alpha-Si3N4, (0001) plane strained biaxially by -1.5% by MACE-MPA-0 (machine-learned potential) => strain energy 7.074 meV/atom, average in-plane stress (tensile positive) -7.127 GPa
Mn3Fe3Sn2N2 (P-4m2), +0.8% biaxial strain in the (100) plane by PET-OMat-S (machine-learned potential) => strain energy 0.901 meV/atom, average in-plane stress (tensile positive) 1.485 GPa
Al1 Ga1 P1 Sb1 (No. 25), (010) plane strained biaxially by +1% by PBEsol => strain energy 2.042 meV/atom, average in-plane stress (tensile positive) 1.335 GPa
Ge5 S1 Se1 Te3 (No. 8), +2% axial strain in the [010] direction by PET-OMat-S (machine-learned potential) => strain energy 1.496 meV/atom, σ_uniaxial (tensile > 0) 0.953 GPa
As2 Ge2 Te5 (No. 164), (0001) plane strained biaxially by -3% by rev-vdW-DF2 => strain energy 14.45 meV/atom, average in-plane stress (tensile positive) -2.902 GPa
Hg1 S1 Se1 Zn1 (No. 25), (001) plane strained biaxially by -3% by r2SCAN => strain energy 8.843 meV/atom, average in-plane stress (tensile positive) -1.939 GPa
Sn5SiGe6 (P3m1), +3% biaxial strain in the (11-20) plane by GFN1-xTB (tight binding) => strain energy 16.31 meV/atom, average in-plane stress (tensile positive) 3.129 GPa
Bi1 Sb1 Se3, 2D sheet, uniaxial Δa/a0 = +2% at fixed transverse dimensions, with a the shortest lattice vector by PBE => strain energy 2.320 meV/atom, uniaxial stress as force per unit width (positive for tension) 1.276 N/m
Pb5 Se3 Te2 (No. 12), (001) plane strained biaxially by +0.5% by GFN1-xTB (tight binding) => strain energy 0.593 meV/atom, average in-plane stress (tensile positive) 0.681 GPa
alpha-CuAlCl4, strained +1.5% in shear between [001] and [110] by PET-OMat-S (machine-learned potential) => strain energy 0.194 meV/atom, τ 0.155 GPa
As1 Ga1 In1 Sb1 (No. 8), (010) plane strained biaxially by +1% by PET-OMat-S (machine-learned potential) => strain energy 1.653 meV/atom, average in-plane stress (tensile positive) 0.869 GPa
CsErSe4 (P4/nbm), -0.8% uniaxial strain along [001] by SevenNet-l3i5 (machine-learned potential) (remark: not the ground state) => strain energy 0.228 meV/atom, σ_uniaxial (tensile > 0) -0.304 GPa
As3 Ga5 Sb2 (No. 8), (001) plane strained biaxially by -2.4% by MACE-MPA-0 (machine-learned potential) => strain energy 8.330 meV/atom, average in-plane stress (tensile positive) -2.204 GPa
Ge5 Si3 (No. 156), (0001) plane strained biaxially by +1% by Tersoff (force field) => strain energy 2.504 meV/atom, average in-plane stress (tensile positive) 1.867 GPa
Si5GeP8 (Pm), +3% biaxial strain in the (010) plane by SevenNet-0 (machine-learned potential) => strain energy 10.38 meV/atom, average in-plane stress (tensile positive) 2.446 GPa
C5 Ta3 Zr2 (No. 12), (001) plane strained biaxially by +2.25% by MACE-MPA-0 (machine-learned potential) => strain energy 25.23 meV/atom, average in-plane stress (tensile positive) 14.58 GPa
Mo3 S6 Se2 Ti1, 2D sheet, biaxially strained in plane by +2% by PBE => strain energy 9.051 meV/atom, average in-plane stress σ2D (+ tensile, − compressive) 2.417 N/m
In2PAs (P-4m2), -1% uniaxial strain along [001] by PBEsol => strain energy 0.461 meV/atom, σ_uniaxial (tensile > 0) -0.503 GPa
CaB2SnO6 (R-3), -1.5% biaxial strain in the (10-10) plane by CHGNet 0.3.0 (machine-learned potential) => strain energy 2.507 meV/atom, average in-plane stress (tensile positive) -2.373 GPa
Ru2 Ta1 Ti1 (No. 123), uniaxial strain ∥ [001]: +2%, transverse dimensions constant by PET-OMat-S (machine-learned potential) => strain energy 5.303 meV/atom, σ_uniaxial (tensile > 0) 5.537 GPa
As1 Cd2 Cl1 (No. 156), +1% axial strain in the [0001] direction by PW91 => strain energy 0.197 meV/atom, σ_uniaxial (tensile > 0) 0.190 GPa
SnSi11 (C222), -0.8% biaxial strain in the (001) plane by PBEsol (remark: doubtful) => strain energy 1.715 meV/atom
Ta7WC6Si2 (Cm), +1.6% uniaxial strain along [001] by MACE-MPA-0 (machine-learned potential) => strain energy 2.304 meV/atom, σ_uniaxial (tensile > 0) 3.638 GPa
Cr1 In1 O3 (No. 33), (100) plane strained biaxially by +1.6% by MACE-MPA-0 (machine-learned potential) => strain energy 5.227 meV/atom, average in-plane stress (tensile positive) 4.639 GPa